Computed values

Q: What does ωB97M-V//ωB97X-D3(BJ) give for gaseous Ti(CF3)4 (name: tetrakis(trifluoromethyl)titanium)?
A: The F 2p component of the MO emptied upon vertical ionization is 46 %, the C 2p component of the MO emptied upon vertical ionization is 27 %, the Ti 4s component of the MO emptied upon vertical ionization is 13 %, the C 2s component of the MO emptied upon vertical ionization is 9 %, the fraction of the orbital vacated by vertical ionization not spanned by the occupied free-atom shells is 4 % and the hole-orbital RMS radius (vertical ionisation) is 2.4 Å.

Q: What does r2SCAN+rVV10 give for an O atom (bonded to H and Si, and to Mo of the surface) of intact adsorbed SiMe3(OH) on bare Mo(110) surface (coverage 0.89 per nm²)?
A: The d(O–H) is 0.97 Å, the d(O–Si) is 1.71 Å, the bond length between adsorbate O and surface Mo is 2.23 Å and the height above the topmost non-hydrogen atom of the adsorbate-free surface is 2.3 Å.

Q: What does RPBE//rev-vdW-DF2 give for F elimination from adsorbed ZrF3 to adsorbed ZrF2 on Si-terminated ZrSi2(021) (lattice axes c < a < b)?
A: The activation energy from the adsorbed reactant is 0.88 eV.

Q: What does r²SCAN give for the sulfur-lutetium pair (SO–LuHf) in m-HfO2 (in its lowest form at each charge) (remark: not checked against measurements)?
A: The (+/-) charge transition level above the VBM is 1.50 eV, the d(ET − EV)/dp, +1/-1 level is -24 meV/GPa and the pressure coefficient of the energy separation from the (+1/-1) level up to the CBM is 29 meV/GPa.

Task: estimate the PBEsol result for the band of the antisymmetric deformation of CH3 bonded to N (4 modes per cell) at the reacting site after the step O-HfCl3* + Me2NNH2 → O-HfCl2(NHNMe2)* + HCl (earlier: HfCl4 binds at O-H and loses Cl as HCl) on α-cristobalite SiO2(101) surface with 4.9 single silanol groups per nm² (1.6 nm² cell) (remark: not checked against measurements; the product may have lower forms).
Answer: IR band intensity per simulation cell (electric field along the surface normal) 18 km/mol

Task: estimate the HISS result for a nickel dopant on a hafnium site (NiHf) in zircon-type HfSiO4 (net spin 3 μB at charge +1 and 2 μB at charge 0) (remark: such barriers missed their lab check, and real ones can be far lower).
Answer: classical activation energy for hole capture at charge 0, from the CC diagram 0.01 eV and non-radiative hole-capture barrier by Marcus theory, starting from charge state 0 0.01 eV

Q: What does HSE06 on r2SCAN geometries give for Be-doped SiGe (F-43m, 7.3×10²⁰ cm⁻³, 3.12% of Si sites substituted) (ordered alloy, periodic array of neutral dopants, at the undoped r2SCAN lattice, no spin-orbit coupling) (remark: this method missed its lab check)?
A: The calculated doping-induced band gap change between the host-like band edges is -0.136 eV.

Q: What does r²SCAN give for an O atom (bonded to 1 In and 3 Zn; 2.89 Å from the defect) at an O vacancy holding one H (charge +1; as H on metal; the missing O was bonded to 2 In and 2 Zn; nearest metals Zn at 1.7 Å, In at 2.0 Å, In at 2.6 Å, Zn at 2.8 Å and Zn at 3.0 Å) in amorphous In-Ga-Zn oxide (In:Ga:Zn = 5:1:6) (remark: not checked against measurements; a learned potential made the glass; without the cell's charged background, about 0.2 eV higher per unit of positive charge; with the core hole its sign may differ)?
A: The initial-state O 1s core-level binding energy shift relative to the O average in the defect-free film is -0.07 eV and the initial-state O 1s core-level binding energy shift relative to the same atom in the defect-free structure is 0.01 eV.

Q: What does HSE06 on r2SCAN geometries give for an O atom (bonded to 3 Ga; 3.76 Å from the defect) at interstitial H (charge +1; as a hydroxyl; nearest metals Ga at 2.3 Å, Ga at 2.4 Å, Ga at 2.6 Å, Zn at 2.6 Å and Ga at 3.1 Å) in amorphous gallium zinc oxide with an atomic Ga:Zn ratio of 5:1 (remark: such values missed their lab check; a learned potential made the glass)?
A: The C_Q(¹⁷O) is 5.89 MHz.

Task: estimate the PBEsol result for ZrO2:Ce (Pca2₁, Ce on 12.5% of cation sites) ((111) film at -2% biaxial strain, one quasi-random Zr28Ce4O64 cell, uniform polarization reversal through the tetragonal structure) (remark: not checked against measurements).
Answer: polarization switching barrier 21.1 meV per formula unit, reaction energy of polarization switching, E_final − E_initial, without dopant rearrangement 9.9 meV per formula unit and Psp (half the switching charge along c) 50.6 μC/cm²

Q: What does harmonic transition-state theory on RPBE//rev-vdW-DF2 give for the elementary step Al(CH3)2* + * → Al(CH3)* + CH3* on Al-terminated NiAl(100)?
A: The log10 kf(200 °C) in s⁻¹ is 11.7, the log10 kf(300 °C) in s⁻¹ is 11.9, the log10 kf(400 °C) in s⁻¹ is 12.0 and the log10 kb (s⁻¹ per site, unit coverages) at 300 °C is 2.6.

Q: What does HISS give for interstitial O atom in the vicinity of the a-HfO2/a-InGaZn4O7 interface (0.5 Å into the amorphous InGaZn4O7 from interface 1, bonded to 1 Ga + 1 In + 2 Zn at charge 0, bonded to 1 Ga + 1 In + 2 Zn at charge -2, Fermi level at the VBM of amorphous InGaZn4O7, against O2 molecules) (remark: one site in one model; includes a wider rearrangement of the stack; the defect moves or rebonds away from this site; not checked against measurements)?
A: The E_f (q = 0) is 0.36 eV, the E_f (q = -1) is 3.25 eV and the E_f (q = -2) is 5.36 eV.

Q: What does r2SCAN-D4/SMD//B3LYP-D4 give for Si(GeH3)3–OH + H3O⁺(aq) (Si–O acid hydrolysis, SiGe cluster model) (3 further explicit waters, etchant at 1 mol/L, associative path) (remark: this method missed its lab check; the change with temperature is unreliable; probably too high, as the hydronium must stay beside the bond)?
A: The log10 of the Eyring rate constant per bond (s⁻¹) at 80 °C and 1 M etchant is 0.8 and the log10 of the Eyring rate constant per bond (s⁻¹) at 160 °C and 1 M etchant is 1.4.

Q: What does RPBE on r2SCAN geometries give for Ag impurity in hexagonal TaN in P-62m (rich limits set by the pure elements or spontaneous vacancies, ignoring other compounds) (remark: not checked against measurements; may not be converged with the cell's size; this route is in doubt)?
A: The equilibrium Ea for interstitial diffusion from the ground-state site, Ta-rich is 8.13 eV and the equilibrium Ea for interstitial diffusion from the ground-state site, N-rich is 10.09 eV.

Q: What does PBEsol give for cubic ScN in Fm-3m (in tension along [100], other stresses relaxed) (remark: not checked against measurements; in r2SCAN an instability sets in before the peak)?
A: The nominal tensile strain at the stress maximum is 20 %.

Q: What does HSE06 (relaxed in HSE06) give for interstitial H in non-crystalline In-Hf oxide of metal ratio In:Hf = 5:1 (155-atom sample no. 3) (remark: a learned potential made the glass; the activation energy is too high, to judge by measurements on In-Ga-Zn oxides)?
A: The migration energy for long-range transport measured from the global-minimum site, charge state +1 is 1.25 eV.

Q: What does r²SCAN give for Zn diffusion along the coincidence interface between Cu (111) and Ti (0001) (matched at 4:3 surface cells, rotated by 30°, Ti strained by -0.6% and -0.6%) (remark: this method missed its lab check; an idealized interface; may depend on the cell's width)?
A: The Em(Zn_i) along [-101], interstitial or interstitialcy is 0.56 eV and the Em(Zn_i) along [1-21], interstitial or interstitialcy is 0.56 eV.

Q: What does DD-r2SCAN give for Al on Ge's site next to P on Ge's site in alpha-quartz GeO2 in P3121 (in its lowest form at each charge) (remark: the supercell may bias an open shell's anisotropy; not checked against measurements)?
A: The biaxial strain coefficient of the formation energy ((001) plane, tensile strain positive) in charge state +1, Fermi energy at the valence-band maximum is 19 meV/%, the rate of change of the formation energy with uniaxial-stress tensile strain along [100], q = +1, Fermi energy at the valence band edge, lowest value over orientations is -7 meV/% and the upper limit over orientations of the formation energy vs. tensile strain slope, uniaxial stress along [100], charge +1, Fermi energy at the valence band edge is 23 meV/%.

Q: What does PBE0-D3(BJ)//ωB97X-D3(BJ) give for the gas-phase ion-pair formation e⁻ + Mo(C2Me2)(CO)5 → Mo(C2Me2)(CO)4⁻ + CO⁺ + e⁻ (C2Me2: 2-butyne) (remark: not checked against measurements)?
A: The minimum energy thermochemically required for the reaction at 0 K is 14.05 eV.

Q: What does DD-PBE0 on HSE06 geometries give for an oxygen vacancy defect (VO) in monoclinic InGaZnO4 in P2/m (Ga and Zn ordered in rows, charge +1, spin 1/2, on the O site with 3 In and 1 Zn at a mean 2.12 Å, about Cs symmetry, nucleus: In with 5 O at 2.12 to 2.20 Å, with the most spin) (remark: this charge is never the stable one; the isotropic part lacks core polarization)?
A: The A_iso(¹¹⁵In) is 1031 MHz and the ¹¹⁵In dipolar hyperfine coupling T (A∥ = A_iso + 2T) is 30.9 MHz.

Q: What does optB88-vdW//rev-vdW-DF2 give for the reaction Ti(C6H6)* → Ti(cyclo[CCHCHCHCHCH])* + H* on Si/Ti-terminated C54-TiSi2(131) (axes a < b < c) (remark: this method puts whole depositions too far uphill)?
A: The surface reaction energy ΔE, each adsorbate in its own cell is 0.42 eV.

Q: What does PBEsol ΔSCF on r2SCAN+rVV10 geometries give for a Cl atom (in Cl3Ti; bonded to Ti, and to Ti of the surface; one of 2 alike) of the adsorbed product of the step TiCl4 → TiCl3* + Cl* on clean rutile TiO2(110) (coverage 0.87 per nm²) (remark: not checked against measurements; the product may have lower forms)?
A: The Cl 2p3/2 core-electron binding energy shift (ΔCEBE) relative to Cl bound to Ti in an isolated TiCl4 molecule is -1.99 eV.

Q: What does r2SCAN-D4/SMD//B3LYP-D4 with no outer waters give for the aqueous conversion of [FeCl2(OH)(H2O)2]⁻ (trigonal bipyramidal, quintet) to [FeCl2(OH)]⁻ (trigonal planar, quintet) (balanced by liquid water) (remark: not checked against measurements)?
A: The ΔG⦵ at 25 °C is -4.3 kJ mol⁻¹.

Task: estimate the r²SCAN result for Al on La's site next to interstitial H in hexagonal La2O3 in P-3m1 (charge +1, C1 but nearly Cs symmetry, local vibrational mode: the 5th highest of 7, mainly a stretch of O-Al) (remark: its lab check passed, but had no case like this).
Answer: ¹⁶O → ¹⁸O isotope shift of the harmonic frequency for an O atom 1.80 Å from the defect Al atom -16.3 cm^-1